DFT results

When C at the Σ5 symmetric tilt grain boundary with [001] tilt axis and (210) GB plane in bcc W (0.90 nm² per solute atom) is calculated with DFT (PBEsol) (remark: the same calculation in r2SCAN missed its lab check), the segregation energy from an interstitial site in bulk W (negative if bound) (most stable site) is -2.76 eV.